* L10 FeCo: PBEsol+SOC electronic DOS in a window of about ±0.4 eV centered on the Fermi energy 0.895 states/eV per atom, highest spin moment of any atom 2.752 Bohr magnetons, largest orbital moment magnitude on any atom 0.070 Bohr magnetons; vs measured: FeCo (Pm-3m): ordered moment 2.9 μB (for Fe)